Computed values

HSE06 on r2SCAN geometries run on a-In-Ga-O (cation ratio In:Ga = 3:1), O atom (bonded to 3 In and 1 Ga; 3.92 Å from the defect) at interstitial H (charge -1; as a hydroxyl; nearest metals Ga at 2.3 Å, Ga at 2.4 Å, In at 2.8 Å, In at 3.0 Å and In at 3.1 Å) (remark: such values missed their lab check; a learned potential made the glass; it may ionize in a larger cell; metals trap two of the electrons, and in HSE06 such forms are almost never as stable as charge +1) finished: ¹⁷O quadrupole coupling C_Q (eQV_zz/h) = 1.80 MHz
r2SCAN ΔSCF on r2SCAN+rVV10 geometries run on adsorbate-free Cu(111), C atom (in C6H16NSi; bonded to 3 H and C; one of 4 alike) of reacted SiH3(NiPr2) (split into C6H16NSi (on Cu) and H (on Cu)), adsorption density 1.14 nm⁻² (remark: not checked against measurements; other products may be lower; the hole is probably overscreened in this small cell; a charge-transfer final state, so the main line may lie higher) finished: C 1s binding energy shift with respect to C bound to 3 H and another C in gaseous SiH3(NiPr2) (adsorbate-free surface's work function added) = -0.09 eV
optB88-vdW on rev-vdW-DF2 geometries run on bare Ta(110) substrate, ordered monolayer of the phosphonic acid C18H39O3P (R-PO(OH)2 → RPO3* + H2, R = octadecyl), surface density 3.72 molecules per nm², 2 in each cell (remark: this kind of calculation missed its lab check; such changes were mostly too negative; noisy by about 0.05 eV) finished: change in work function after coating (Δφ) = -2.62 eV
HSE06 on r2SCAN geometries run on GaAlAs2 (P-4m2) at a substitutional Mg doping level of 1.4×10²¹/cm³ (12.5% of Ga positions), atomically ordered alloy, neutral dopants on a regular lattice, r2SCAN cell of the dopant-free crystal, SOC off (remark: this method missed its lab check) finished: ΔE_BM (pristine host, rigid-band model, equal hole density) = 0.389 eV, rigid-band optical mass of the undoped host at the same hole density = 0.494 m₀, unscreened free-carrier plasma energy from rigid emptying of the undoped host's valence bands to the same hole concentration = 1.95 eV